Computed values

- amorphous HfO₂ layer between (001)-oriented Ti₃AlC electrodes, Ti atom (bonded to 1 C at 2.12 Å, 4 Al at 2.80 to 3.05 Å and 4 Ti at 2.90 to 2.93 Å; 2.1 Å from the defect's centre; 4.1 Å into the electrode from the electrode's outer plane) at a C vacancy (2.0 Å into the electrode from the electrode's outer plane) in a stack: r2SCAN ΔSCF (remark: atoms' shifts narrowly missed their lab check; one small model of the interface; the stack's own moments are left out) Ti 2p binding energy shift with respect to the same atom without the defect -0.23 eV
- (0001)-oriented GaN with OH (θ = 0.75) and H₂O (θ = 0.25) preadsorbed on separate top Ga atoms, plus HF adsorbed at an areal density of 7.6 × 10¹⁴ cm⁻², reaction HF(g) → HF(surface, split or whole), 1.05 nm² supercell: r2SCAN+rVV10 (remark: not checked against measurements; a rebuilt layer, which a real surface needn't reach; the polar slab has an unscreened field; the starting surface has a lower form) integral reaction energy at this coverage, averaged from zero coverage -1.30 eV, mean differential reaction energy over the coverage step from 5.7 per nm² to this coverage -1.21 eV
- wurtzite ZnO (space group P63mc), Sc migration by the vacancy mechanism, path: the lowest for long-range travel within one plane, on Zn's site, paired with a vacancy of Zn, charge -1: DFT-r2SCAN (remark: a rival form or path lies close; not checked against measurements) activation volume for migration (positive when the barrier increases with pressure) 3.3 Å³, dE_m/dε for in-plane biaxial strain, (001) plane (ε > 0 in tension) 43 meV/%, minimum strain derivative of the migration barrier over orientations, uniaxial stress along [100] (tensile strain positive) 6 meV/%, maximum strain derivative of the migration barrier over orientations, uniaxial stress along [100] (tensile strain positive) 19 meV/%
- amorphous In-Ga-Zn-O (In:Ga:Zn = 2:2:1), O atom (of a hydroxyl; neighbours Ga at 1.93 Å (which has 4 O), Zn at 2.05 Å (4 O), In at 2.24 Å (6 O); H at 0.980 Å; 0.98 Å from the defect) at interstitial H (charge +1; as a hydroxyl; nearest metals Ga at 2.4 Å, Zn at 2.6 Å, In at 2.7 Å, Ga at 2.8 Å and In at 2.9 Å): LAK with a full core hole on r2SCAN geometries (remark: such values missed their lab check; a learned potential made the glass) E_onset(with defect) − E_onset(without defect) for the same atom's O K-edge absorption 2.61 eV, change in oxygen K-edge X-ray absorption centroid energy from that of the same atom without the defect 0.97 eV
- fluorinated anatase TiO2(101), with 5.2 terminal F and 5.2 bridging F per nm², after replacing 2.6 O per nm² by 2 F each, 1.16 nm² cell: r2SCAN+rVV10 (remark: a rebuilt layer, which a real surface needn't reach) mean net Bader charge on added F coordinated to 2 Ti and lying more than 0.6 Å below at least one of them -0.71 e, average d(F–Ti) (added F bound to 2 Ti, one or more of which sit over 0.6 Å above it) 1.989 Å
- amorphous indium-gallium oxide (2:1 In:Ga), O atom (bonded to 2 In and 1 Ga; 2.57 Å from the defect) at interstitial H (charge +1; as a hydroxyl; nearest metals Ga at 2.4 Å, In at 2.6 Å, Ga at 2.9 Å, In at 2.9 Å and In at 3.1 Å): DFT-r2SCAN (remark: such values missed their lab check; a learned potential made the glass) NQCC C_Q for ¹⁷O 4.34 MHz, electric field gradient asymmetry parameter 0.75
- aqueous [Ir(C3H4N2)(OH)(H2O)4]²⁺, octahedral, singlet, ligand bound by 1 ring N, protonated at ring N; ligand, in any protonation state: pyrazole: ωB97M-V/SMD//B3LYP-D4 with no outer waters Wiberg bond order of the Ir–N(ring) bond 0.53, WBO(Ir–OH) 0.57, Ir–O_w Wiberg bond index (min) 0.28, WBI_max(Ir–OH₂) 0.38
- wurtzite AlN (space group P63mc), interstitial Al, charge 0, Cs symmetry, atom: the defect's Al, with 3 N and 6 Al as neighbours: PBEsol at r2SCAN's lattice highest single-atom vibrational wavenumber in a 72-site cell with one k-point and all other atoms frozen 544 cm^-1
- unsaturated bond on a Ga atom bonded to three N atoms, close to the interface of SiO₂ on the polar faces of GaN, 0.7 Å into the GaN from interface 1, the Ga face, (0001), of GaN against SiO2, total charge 0, reaction: Ga• + HF → Ga-F + H: DFT-r2SCAN (remark: one path at one site in one model; not checked against measurements) asymptotic reaction energy (separated reactants to separated products) 0.60 eV
- reaction [TaO(OH)₃(H₂O)₂] + C₅H₉NO₄ ⇌ [Ta(C₅H₈NO₄)(OH)₄(H₂O)] + H₂O in aqueous solution, ligand, in any protonation state: L-glutamate: ωB97M-V/C-PCM//B3LYP-D4 with no outer waters (remark: not checked against measurements, and ωB97M-V/SMD's mean absolute error on binding constants is 9.3 log units) base-10 logarithm of the equilibrium constant at 25 °C 6.3
- non-crystalline Ga₂O₃, O atom (bonded to 4 Ga; to 3 Ga without the defect; 2.51 Å from the defect) at interstitial H (charge -1; as H on metal; nearest metals Ga at 1.6 Å, Ga at 1.8 Å, Ga at 3.3 Å, Ga at 3.3 Å and Ga at 3.4 Å): HSE06 on r2SCAN geometries (remark: such values missed their lab check; a learned potential made the glass; usually not the lowest form at this charge) NQCC C_Q for ¹⁷O 2.86 MHz
- Cl-covered monoclinic HfO₂(1̄11) with 2.3 terminal (on-top) and 6.9 bridging Cl per nm², one impact of a neutral 15 eV Ar atom, normal incidence, aimed at a point 0.1 Å from the middle of the widest gap between the top atoms, trajectory passing 0.14 Å from O 0.6 Å below the top and 1.89 Å from Hf 0.1 Å below the top, slab at 0 K: r2SCAN molecular dynamics (remark: one trajectory, not a mean) Ar projectile depth at deepest penetration (from the topmost host atom, positive downward) -0.86 Å, nearest approach of the impinging particle to any chlorine atom 2.34 Å, nearest approach of the impinging particle to any hafnium atom 2.13 Å, nearest approach of the impinging particle to any oxygen atom 1.97 Å
- transition state of the gas-phase abstraction Mo(PhMe)2 + CH3 → Mo(cyclo[C(CH2)CHCHCHCHCH])(PhMe) + CH4, on the doublet potential energy surface: ωB97X-D3(BJ) magnitude of the imaginary wavenumber 1830 cm^-1, net charge of the first reactant fragment from Hirshfeld population analysis 0.02 e, α minus β electron population on the first reactant's atoms 0.49
- InP (F-43m) with Al on 6.25% of the In sites (1.2×10²¹ cm⁻³), periodic array of neutral dopants, at the undoped r2SCAN+rVV10 lattice, no spin-orbit coupling: HSE06 on r2SCAN geometries (remark: not checked against measurements) CB group velocity divided by that of the pristine host, corrected for supercell folding and taken at the level one electron per impurity atom would reach 0.98, retained spectral weight (unfolded conduction band, at the level for 1 electron/dopant) 97 %, fraction of conduction-band weight on aluminum at the level one electron per dopant would fill to 1.8 %, host CB weight on the substitution site before doping (at E_F for one electron per dopant) 3.5 %
- fourth TS on the aqueous pathway for HF-induced Si–N bond cleavage in the SiF₃–NHCH₃ cluster representing SiCN, 3 further explicit waters, etchant at 1 mol/L, associative path; at this point: Si-N breaks and 3 H transfers: ωB97M-V/SMD//B3LYP-D4 Si(central)–N(leaving) Wiberg index 0.10, IAO charge on the central Si atom 2.03 e, intrinsic atomic orbital (IAO) charge of the departing nitrogen -0.68 e
- O_i close to the Si(111)–SiO₂ boundary, 0.6 Å from interface 1 into the Si, q = 0: bonded to 2 Si, q = -2: bonded to 2 Si: TASK (remark: one site in one model; a metastable level in HSE06; its rebonding leaves an atom further out short of a bond; its depth differs with its charge; the same calculation in HSE06 missed its lab check) -1/-2 CTL with respect to the VBM of Si 1.00 eV
- bare Pt(111) slab, N atom (in FN; bonded to F, and to Pt of the surface) of reacted NF3 (split into FN (on Pt) and 2 × F (on Pt)), adsorbate coverage of 0.94 per nm²: r2SCAN ΔSCF on r2SCAN+rVV10 geometries (remark: its lab check passed, but had no case like this; other products may be lower) N 1s binding energy (referenced to the Fermi level, calibrated to one measured line) 398.18 eV
- HfF₄(100) slab, ligand transfer F* + BCl3 → Cl* + BFCl2, which hands Cl to a top Hf atom (originally bonded to 6 F; already with 2 Cl in place of as many F), 1.52 nm² supercell: transition-state theory on RPBE//r2SCAN+rVV10 (remark: r2SCAN+rVV10 missed its lab check on barriers; other bonds change too; this method's largest rise lies between other states) base-10 logarithm of the forward rate per unoccupied site in s⁻¹, from the gas at 1 Torr, 150 °C -16.0, base-10 logarithm of the forward rate per unoccupied site in s⁻¹, from the gas at 1 Torr, 250 °C -12.7, base-10 logarithm of the forward rate per unoccupied site in s⁻¹, from the gas at 1 Torr, 350 °C -10.5
- one Cd atom on suspended single-layer 1H-WS₂ with two adjacent S2 double vacancies, each an empty column: r2SCAN+rVV10 (remark: this method missed its lab check) adsorption energy at the most stable site, relative to the isolated atom (positive = bound) 0.66 eV, penetration transition-state energy vs. free atom 2.41 eV, formation energy at the most stable site, referenced to bulk Cd 0.67 eV, energy of the penetration transition state referenced to bulk Cd 3.74 eV, energy at the most stable site relative to an adatom on the pristine sheet -0.45 eV, energy at the through-sheet saddle point with respect to an adatom on the defect-free sheet 2.63 eV
- BH2N(C(CH3)(NCH3))(CH3) adsorbed on Ni(111): rev-vdW-DF2 (remark: this method missed its lab check on binding energies; a lower, chelated state may have been missed) G_ads (harmonic), 10 Pa, 400 °C -0.21 eV
- bare Cu(100) slab, C atom (bonded to 3 C) of intact adsorbed Ru(EtCp)2, adsorbate coverage of 0.99 per nm²: r2SCAN on r2SCAN+rVV10 geometries (remark: partly dissociated, with a bond stretched by over 18%) Bader atomic charge q(C) in the electronic ground state -0.03 e, Bader charge of C with the core hole (hole charge included) -1.22 e, core-hole-induced increase in the adsorbate's Bader electron count (overestimates CT) 0.76
- Al(CH₃)F₂ on Al-terminated NiAl(100): detailed balance with unit sticking on optB88-vdW//rev-vdW-DF2 (remark: the same calculation in rev-vdW-DF2 missed its lab check on binding energies) log10(k_d/s⁻¹) for desorption at 200 °C -9.7, log10(k_d/s⁻¹) for desorption at 300 °C -5.1, log10(k_d/s⁻¹) for desorption at 400 °C -1.9
- amorphous In-Ga-Zn-O (In:Ga:Zn = 3:2:1), O atom (bonded to 2 In and 1 Ga; 2.86 Å from the defect) at an O vacancy holding one H (charge +1; as H on metal; the missing O was bonded to 1 In, 1 Ga and 1 Zn; nearest metals Ga at 1.8 Å, Zn at 1.9 Å, In at 2.3 Å, Ga at 3.2 Å and Ga at 3.5 Å): DFT-r2SCAN (remark: such values missed their lab check; a learned potential made the glass) NQCC C_Q for ¹⁷O 4.79 MHz, electric field gradient asymmetry parameter 0.51
- initially bare α-Al2O3(1-102), after replacing 4.1 O per nm² by S, 1.22 nm² supercell: r2SCAN+rVV10 change in the vacuum level from the unmodified surface, with potentials aligned deep in the slab 1.67 eV